{"compound": "La3Mg3Pd2Pt", "space_group": "#189", "method": "r²SCAN", "plasma frequency [eV]": 3.16, "rms Fermi velocity [×10⁵ m/s]": 3.37, "resistivity times mean free path [×10⁻¹⁶ Ω m²]": 18.2, "lowest plasma frequency [eV]": 2.76, "highest plasma frequency [eV]": 3.84, "resistivity times mean free path along best axis [×10⁻¹⁶ Ω m²]": 12.4}
{"compound": "MnAu4Zn5", "space_group": "P4/mmm", "method": "r²SCAN", "net moment [μB per atom]": 0.00}
{"compound": "K2NiF4-type Cs2AgF4", "space_group": "#139", "method": "r²SCAN", "plasma frequency [eV]": 1.68, "rms Fermi velocity [×10⁵ m/s]": 4.47, "resistivity times mean free path [×10⁻¹⁶ Ω m²]": 80.5, "lowest plasma frequency [eV]": 0.10, "highest plasma frequency [eV]": 2.06, "resistivity times mean free path along best axis [×10⁻¹⁶ Ω m²]": 53.7}
{"compound": "CsCrUO6(OH)·H2O", "space_group": "#14", "method": "r²SCAN", "hole mass (at 6° from a) [m_e]": 14, "hole mass (along b) [m_e]": 18, "hole mass (at 6° from the normal to the ab plane) [m_e]": 22}
{"compound": "Eu2Ru2O7", "space_group": "Fd-3m", "method": "r²SCAN", "mean Bader charge (Eu) [e]": 2.01, "mean Bader charge (Ru) [e]": 1.95, "mean Bader charge (O) [e]": -1.13}
{"compound": "LaIr2AlB", "space_group": "#63", "method": "r²SCAN", "electrons per atom (filled shells, Al 3p)": 2.2, "band centre from the Fermi level (filled shells, Al 3p) [eV]": -3.20, "electrons per atom (filled shells, B 2p)": 2.3, "band centre from the Fermi level (filled shells, B 2p) [eV]": -3.55}
{"compound": "Rh2ZrIn", "space_group": "I4/mmm", "method": "r²SCAN", "mean Bader basin volume (Rh) [Å³]": 19.3, "mean Bader basin volume (Zr) [Å³]": 12.8, "mean Bader basin volume (In) [Å³]": 16.0}
{"compound": "Ba3PN", "space_group": "#26", "method": "r2SCAN+rVV10", "gap slope with pressure [meV/GPa]": -172, "theoretical gap slope with log volume [eV]": 4.57, "hydrostatic bulk modulus [GPa]": 26.6}
{"compound": "NaLaIn2Br6", "space_group": "#146", "method": "r2SCAN+rVV10", "electron mass (in the ab plane) [m_e]": 43, "electron mass (along c) [m_e]": 21}
{"compound": "FePdPtCu", "space_group": "#119", "method": "r²SCAN", "bulk modulus [GPa]": 201}
{"compound": "Ta5Nb4Rh2", "space_group": "#12", "method": "r²SCAN", "energy of formation [eV per atom]": -0.22}
{"compound": "Ba3Sr2Sb3", "space_group": "#193", "system": "121Sb Mössbauer spectrum", "method": "r2SCAN+rVV10", "isomer shift against InSb (Sb) [mm/s]": 1.14, "quadrupole coupling (Sb) [mm/s]": 4.21, "field gradient Vzz (Sb) [×10²¹ V/m²]": -9.61, "field gradient's asymmetry (Sb)": 0.12}
{"compound": "La2Ga2Si", "space_group": "#63", "method": "r²SCAN", "energy of formation [eV per atom]": -0.81}
{"compound": "La2IrSn2", "space_group": "C2/m", "method": "r²SCAN", "absorption of a small sphere in water (400 to 700 nm) [μm²/μm³]": 15, "absorption of a small sphere in water (700 to 1350 nm) [μm²/μm³]": 6.2}
{"compound": "LaAgGa3", "space_group": "#119", "method": "r²SCAN", "absorption of a small sphere in water (400 to 700 nm) [μm²/μm³]": 12, "absorption of a small sphere in water (700 to 1350 nm) [μm²/μm³]": 4.9}
{"compound": "CaMg2Ga6", "space_group": "#71", "method": "r²SCAN", "unscreened plasma energy of free electrons [eV]": 4.50, "least unscreened plasma energy over polarisations [eV]": 3.08, "lowest plasmon [eV]": 13.35, "sunlight absorbed by an opaque piece [%]": 40, "daylight through a 10 nm film [%]": 12, "width of hyperbolic range [eV]": 0.15}